Computed values

the Σ3 (111)[1-10] symmetric tilt grain boundary in diamond-cubic Si; DFT-r2SCAN (remark: not checked against measurements); interfacial energy of the grain boundary 0.018 J m-2; V_exc/A 0.02 Å
aqueous-phase conversion of [TeO(HO2)(OH)4]⁻ to [TeO(HO2)2(OH)3]⁻ by H2O2 with release of H2O, ligand, in any protonation state: peroxide; LC-ωPBE-D3(BJ)/SMD//B3LYP-D4 with no outer waters (remark: not checked against measurements, and ωB97M-V/SMD's mean absolute error on binding constants is 8.1 log units); log10 equilibrium constant (25 °C) -0.9
IrAl (CsCl prototype), Σ3 (111)[1-10] symmetric tilt grain boundary, P on Ir site, Γ = 1/0.62 atoms/nm²; DFT-r2SCAN (remark: not checked against measurements); lowest segregation energy, referenced to a substitutional site in bulk IrAl (negative values favour segregation) -2.02 eV
gas-phase ligand-exchange reaction AlH(CH3)2 + Zn(C2H5)2 → Al(C2H5)(CH3)2 + ZnH(C2H5); ωB97X-D3(BJ); Al-C distance (new bond, first product) 1.96 Å; Al-C Mayer BO (bond formed, product 1) 1.01; Hirshfeld partial charge on the Al atom of the first product 0.58 e; Zn-H distance (new bond, second product) 1.54 Å; Mayer bond order (MBO) of the newly formed Zn–H bond in the second product 0.94; net charge on Zn in the second product from Hirshfeld population analysis 0.41 e
Si(001)-(2×1)-H surface, reaction H* + H* → H2(g) (recombinative desorption) at the two atoms of one dimer (Si-H and Ge-H), 2.36 nm² supercell; r²SCAN+rVV10 (remark: not checked against measurements; other bonds change too; the surface rearranged as it relaxed); reaction energy to the separated products 1.84 eV; reaction energy to the adsorbed products, before desorption 1.79 eV; energy of desorption of the gaseous product 0.05 eV
CH2NH adsorbed on the Si-terminated TiSi(210) surface (b < c < a); detailed balance with unit sticking on RPBE//rev-vdW-DF2 (remark: the same calculation in rev-vdW-DF2 missed its lab check on binding energies); log10 of the rate constant for desorption in s⁻¹ at 200 °C 10.3; log10 of the rate constant for desorption in s⁻¹ at 300 °C 11.6; log10 of the rate constant for desorption in s⁻¹ at 400 °C 12.5
cleavage of the In–O bond by HCl in water for the In(OH)2(H2O)-OIn(OH)2(H2O) cluster model of In2O3, reactants plus 3 explicit H2O, preformed etchant complex conc. 1 M, incoming group attaches to the metal first; PBE0-D3(BJ)/SMD//B3LYP-D4 (remark: this method missed its lab check; includes the metal's uptake of water; the metal may hold too few waters; forms with a further bridge, which can be much lower, were left out); Gibbs free energy of association of the separated reactants into the reactant complex at 25 °C -71.7 kJ/mol; ΔG‡(TS1) vs. separated reactants (In–Cl formation, 25 °C) -61.3 kJ/mol; G_rel of the intermediate after coordination of a new non-water ligand to the metal and before bond cleavage (25 °C, reference: separated reactants) -95.9 kJ/mol; ΔG(TS2, In–O cleavage + H transfer) vs. separated reactants at 25 °C -67.2 kJ/mol; Gibbs energy ΔG of the post-reactive complex relative to the reactants at infinite separation (25 °C) -80.6 kJ/mol
isolated Ru atom adsorbed on W(110) covered by two pseudomorphic Pd overlayers; r²SCAN+rVV10 (remark: this method missed its lab check on metal adatoms; the added element's arrangement is assumed; one such structure, met by chance); adsorption energy from the free atom, once it has entered or rearranged the surface -4.633 eV
WSi2 in I4/mmm, free-standing 0.57 nm diameter [100] nanowire, 6 atoms per repeat, as W2Si4; RPBE on rescaled r²SCAN geometries (remark: partly reconstructed from the ideal cut); density of states at the Fermi level 0.321 states/(eV atom)
bare GaAs(110), C atom (bonded to H and 2 C; one of 3 alike) of intact adsorbed pyridine, coverage 0.74 per nm²; PBEsol ΔSCF on r²SCAN+rVV10 geometries (remark: its lab check passed, but had no case like this; less sure, as electrons probably drifted into a level that the hole pulls down); C 1s binding energy (referenced to the vacuum level of the adsorbate-free surface, calibrated to one measured line) 290.36 eV
step Al(CH3)3Cl* + Cu* → Al(CH3)2Cl* + Cu(CH3)* on the Al-terminated (001) facet of the θ phase of CuAl2; r²SCAN+rVV10//rev-vdW-DF2 (remark: the same calculation in rev-vdW-DF2 missed its lab check; the surface itself rearranges; the saddle is only one stage's, and another may be higher; DFT didn't follow the whole path); transition-state energy relative to the separately adsorbed reactants 0.38 eV
Ta(NH3)Cp(CO)2 adsorbed on N-terminated ε-TaN(10-11); optB88-vdW//rev-vdW-DF2 (remark: the same calculation in rev-vdW-DF2 missed its lab check; a bond is so stretched that an adsorbate may be little more than its pieces; a pose with a barely broken bond is lower; some starts fell apart, so it may be short-lived); formation energy relative to Ta(s), CH4(g), H2O(g), NH3(g) and H2(g) 3.83 eV
HCN adsorbed on Ir(111); detailed balance with unit sticking on optB88-vdW//rev-vdW-DF2 (remark: the same calculation in rev-vdW-DF2 missed its lab check on binding energies); log10 of the rate constant for desorption in s⁻¹ at 200 °C 3.9; log10 of the rate constant for desorption in s⁻¹ at 300 °C 6.2; log10 of the rate constant for desorption in s⁻¹ at 400 °C 7.8
wurtzite GaN in P63mc, Nb on Ga's site, net spin 1 μB at charge +1 and 2 μB at charge 0; DD-r²SCAN (remark: such barriers missed their lab check, and real ones can be far lower); classical electron capture barrier at charge +1 from the configuration coordinate diagram 0.01 eV; Marcus barrier for electron capture in charge state +1 0.01 eV; Marcus barrier for hole capture in charge state 0 2.50 eV
ligand-exchange reaction Ir(acac)(CO)2 + SiH2I2 → IrI(CO)2 + SiH2IOC(CH3)(CHC(CH3)(O)) in the gas phase, acac: acetylacetonate; r²SCAN-D4//ωB97X-D3(BJ) (remark: not checked against measurements); relative enthalpy ΔH of the singlet TS in step 2 of 2 at 298 K (separated reactants as zero) 68.3 kJ/mol
loss of one O atom from adsorbed MoOF2 to the Mo(111) surface, leaving MoF2* and O*; harmonic transition-state theory on r²SCAN+rVV10//rev-vdW-DF2 (remark: the same calculation in rev-vdW-DF2 missed its lab check on barriers); log10 of the forward rate constant in s⁻¹ at 200 °C 3.6; log10 of the forward rate constant in s⁻¹ at 300 °C 5.3; log10 of the forward rate constant in s⁻¹ at 400 °C 6.5; log10 of the reverse reaction rate per site in s⁻¹ at unit coverages and 300 °C 6.5
clean m-HfO2(-111), surface Hf atom (bonded to 6 O, and to O of the adsorbate; 1.3 Å below the adsorbate-free surface's top heavy atom; one of 2 alike) beside intact adsorbed acetic acid, surface coverage 0.76 nm⁻²; PBEsol ΔSCF on r²SCAN+rVV10 geometries (remark: its lab check passed, but had no case like this; its calibration, in a metal, may not carry over; at best metastable, as a reacted form is lower; less sure for a transition metal in a compound); Hf 4f7/2 binding energy (referenced to the vacuum level of the adsorbate-free surface, calibrated to one measured line) 21.27 eV
low-density a-InGaZnO4 model with ρ = 4.75 g·cm⁻³, Ga atom (neighbours O at 1.78, 1.88, 1.89 and 1.92 Å; nearest metal Ga at 2.97 Å; 2.87 Å from the defect) at interstitial H (charge +1; as a hydroxyl; nearest metals Ga at 2.3 Å, Ga at 2.6 Å, In at 2.7 Å, Ga at 2.9 Å and Ga at 3.1 Å); LAK on r²SCAN geometries (remark: such values missed their lab check; a learned potential made the glass; includes a lasting rearrangement of the glass); gallium-71 quadrupolar coupling C_Q -21.0 MHz; η (EFG) 0.21
RhSi in Pnma, rhodium antisite on the silicon site (Rh(Si)); r²SCAN + dilute-defect thermodynamics (remark: not checked against measurements); effective defect formation energy E_f,eff from the local Arrhenius slope of concentration at 300 °C, stoichiometric compound 3.23 eV; Arrhenius formation energy at 300 °C in Rh-rich material (0.2 at.% excess Rh) 0.00 eV; Arrhenius formation energy at 300 °C in Si-rich material (0.2 at.% excess Si) 6.21 eV
an isolated pair of neutral P and Y atoms, lowest electronic state found, head-on collision, by centre-of-mass energy; scalar-relativistic CCSD(T) (remark: not checked against measurements); minimum internuclear distance at a collision energy of 1 eV 1.827 Å; minimum internuclear distance at a collision energy of 3 eV 1.744 Å; minimum internuclear distance at a collision energy of 10 eV 1.564 Å; minimum internuclear distance at a collision energy of 100 eV 1.039 Å; minimum internuclear distance at a collision energy of 300 eV 0.770 Å; minimum internuclear distance at a collision energy of 1000 eV 0.524 Å
clean CoSi2(111) with the surface stacking sequence Si/Co/Si, surface Si atom (bonded to 3 Co and Si, and to N of the adsorbate; 0.1 Å above the adsorbate-free surface's top heavy atom) beside reacted SiH2(NHtBu)2 (split into C8H21N2Si (on Co and Si) and H (on Co and Si)), surface coverage 0.91 nm⁻²; r²SCAN ΔSCF on r²SCAN+rVV10 geometries (remark: its lab check passed, but had no case like this; other products may be lower); Si 2p3/2 BE (vs. EF, one-point calibration to experiment) 99.52 eV; ΔBE(Si 2p3/2) vs. the substrate peak 0.13 eV; Si 2p3/2 CLS in the initial-state approximation, relative to the substrate peak 0.17 eV; final-state (screening) contribution to the Si 2p3/2 binding energy shift from the substrate line -0.04 eV
an isolated pair of neutral Xe and Pt atoms, lowest electronic state found, relative to the separate atoms; scalar-relativistic LDA (remark: not checked against measurements); V(r = 0.4 Å) 8883.1 eV; V(r = 0.45 Å) 6196.4 eV; V(r = 0.5 Å) 4478.6 eV; V(r = 0.6 Å) 2499.7 eV; V(r = 0.7 Å) 1443.6 eV; V(r = 0.8 Å) 864.2 eV
(0001) face of beta-Si3N4 bearing 6.0 NH2 and 6.0 NH species per square nanometre, C atom (in C4H8O; bonded to 3 H and C) of reacted butanal (turned into C4H10NO (with NH2 from the slab, on Si)), surface coverage 0.67 nm⁻²; HSE06 ΔSCF on r²SCAN+rVV10 geometries (remark: its lab check passed, but had no case like this; other products may be lower); C 1s binding energy (referenced to the vacuum level of the adsorbate-free surface, calibrated to one measured line) 289.60 eV
F + Hf system (two neutral atoms in free space), lowest electronic state found, head-on collision, vs. center-of-mass energy; scalar-relativistic r²SCAN (remark: not checked against measurements; lacks spin-orbit coupling, which matters here); minimum internuclear distance at a collision energy of 1 eV 1.381 Å; minimum internuclear distance at a collision energy of 3 eV 1.345 Å; minimum internuclear distance at a collision energy of 10 eV 1.253 Å; minimum internuclear distance at a collision energy of 30 eV 1.102 Å; minimum internuclear distance at a collision energy of 100 eV 0.885 Å
AlN(10-10) surface terminated by one NH2 per top-layer Al and one H per top-layer N, reaction N-H* + Hf(NMe2)4 → N-Hf(NMe2)3* + HNMe2 (first ligand exchange), 0.93 nm² supercell; transition-state theory on r²SCAN+rVV10 (remark: this method missed its lab check on barriers; a higher saddle may lie on the way; crowded by its periodic images); log k (base 10, s⁻¹) referenced to the adsorbed state, T = 100 °C 4.8; log k (base 10, s⁻¹) referenced to the adsorbed state, T = 200 °C 6.5; log k (base 10, s⁻¹) referenced to the adsorbed state, T = 300 °C 7.6; log k (base 10, s⁻¹) referenced to the adsorbed state, T = 400 °C 8.4
glassy TiO2, reaction Ti-O + NH3 → Ti-NH2 + H-O of one molecule with one Ti-O bond, one bond chosen as representative, 1.92 Å long, coordination 6 O at the attacked Ti and 3 Ti at the leaving O, angles to the bond at that O 97° and 155°; r²SCAN+rVV10 (remark: barely checked against measurements; a learned potential made the glass; other bonds change too; probably about 0.2 eV too low, to judge by coupled cluster on molecules; the search is unsure in glasses with a metal; the attacked bond doesn't fully break); TS energy (relative to the isolated molecule and bare glass) 2.06 eV; ETS − E(lowest state of the molecule beside the bond) 0.52 eV
reaction AlH2(acac)* → AlH(acac)* + H* on Al/Co-terminated CoAl(110), acac: acetylacetonate; harmonic transition-state theory on rev-vdW-DF2 (remark: this method missed its lab check on barriers); log10 of the reverse reaction rate per site in s⁻¹ at unit coverages and 300 °C 11.9; log10 of the reactive sticking coefficient at 300 °C 0.0
dissociative electron attachment to gas-phase HfF(NH3) yielding F⁻ and Hf(NH3); ωB97M-V//ωB97X-D3(BJ) (remark: not checked against measurements); thermodynamic energy threshold E_thr at 0 K 3.86 eV
amorphous SiO2 with 4.1 Si-CH3 per nm², etch step (*O)3Si(CH3) + H2O(g) → (*O)2Si(CH3)(OH) + *OH (H2O breaking the Si-O back bond), at the Si that starts bonded to O at 1.62, O at 1.64, O at 1.67 and C at 1.85 Å, whose 1.62 Å bond breaks, 1.45 nm² cell; rev-vdW-DF2//r²SCAN+rVV10 (remark: not checked against measurements; one patch of a glass that a learned potential made; one site of one small amorphous model); adsorption energy of the pre-reaction complex (negative if exothermic) -0.33 eV; product energy relative to the separated reactants at the best site found -1.58 eV
the reaction H2O* + Br* → HBr* + OH* on Si-terminated Mo3Si(110); RPBE//rev-vdW-DF2 (remark: not checked against measurements); ΔE of reaction with adsorbates at infinite separation 0.62 eV
the reaction Si2H6* → 2 SiH3* on Ru(0001) precovered with 11.8 O per nm², 1.02 nm² cell; rev-vdW-DF2 (remark: not checked against measurements; it may split as it lands); ΔE of reaction with adsorbates at infinite separation -1.23 eV
Ti2AlC MAX phase in P63/mmc, r2SCAN structure; HSE06 + Boltzmann transport with a constant mean free path (remark: the same calculation in r2SCAN missed its lab check; so anisotropic that a polycrystal's value can lie far from the mean); Hall carrier concentration nH at 295 K (from the magnitude of the mean RH) 4.33 ×10²² cm⁻³; Hall mobility at 295 K normalized to a 1 nm mean free path 0.860 cm²/(V s)